Computed values

r²SCAN with independent particles and HSE06's gap, where absorption reaches 1 per μm run on ordered Na0.75Li0.25GaSi2O6 [P2, no. 3] (remark: by direct transitions alone, 0.21 eV above the indirect gap) finished: photon energy at which absorption reaches 1 per μm = 6.62 eV
r²SCAN+rVV10, Reuss's bound at 300 K run on hexagonal K3Bi [P63/mmc] finished: Reuss bulk modulus at 300 K by r2SCAN with dispersion forces = 11.4 GPa
r²SCAN+U run on braunite Mn7SiO12 finished: formation energy = -2.2 eV/atom; vs experiment: formation enthalpy -2.2076 eV/atom (braunite, 298.15 K)
revTPSS run on Ti3CN2 [Immm] finished: net magnetic moment = 0.0 μB/atom
r²SCAN run on ordered ScIn0.5Al0.5(1 1 1) slab [Fm-3m, no. 225] finished: work function = 3.9 eV
r²SCAN run on δ-Ni2Al3 finished: formation energy = -0.6 eV/atom; vs experiment: formation enthalpy -282.4 kJ/mol (hexagonal, 298 K)
r²SCAN run on ZnMnSi2O6 [C2/c, no. 15] finished: largest atomic moment = 4.07 μB, magnetisation = 0.00 T, lead of parallel spins over the best other order = -1 meV per magnetic atom
Boltzmann equation in r²SCAN, with Zr's mass set to 47.9 run on Zr3WN6 (zirconium tungsten nitride) [Cmc2_1, no. 36], temperature: 300, mass of: Zr, mass: 47.9 finished: mean lattice thermal conductivity at 300 K by the Boltzmann equation in r2SCAN, with one element's mass changed = 6.73 W/(m K), lattice thermal conductivity in its best direction at 300 K by the Boltzmann equation in r2SCAN, with one element's mass changed = 8.39 W/(m K), lattice thermal conductivity in its worst direction at 300 K by the Boltzmann equation in r2SCAN, with one element's mass changed = 4.54 W/(m K), ratio of the best direction's lattice thermal conductivity to the worst's at 300 K by the Boltzmann equation in r2SCAN, with one element's mass changed = 1.85, mean lattice thermal conductivity with one isotope of each element at 300 K by the Boltzmann equation in r2SCAN, with one element's mass changed = 6.77 W/(m K), mean width of the phonons, as a share of their frequency, at 300 K by the Boltzmann equation in r2SCAN, with one element's mass changed = 1.60 %
r²SCAN+rVV10 run on Ni6AlTe2 (nickel aluminum telluride) [I4mm, no. 107] finished: formation energy = -0.3 eV/atom
DD-r²SCANH with spin-orbit coupling run on Ba3ZnON2 [P4/mmm] finished: excess of the least direct gap over the band gap by DD-r2SCANH = 0.00 eV
perturbation theory (r²SCAN) run on Y3AlS6 (yttrium aluminum sulfide) [Cmc2_1, no. 36] finished: electronic permittivity, as AMSET was given it = 5.7
r²SCAN+rVV10 run on ordered Mg0.5Zn0.5Te0.5S0.5(11-20) slab [P3m1, no. 156] finished: ionization energy = 5.6 eV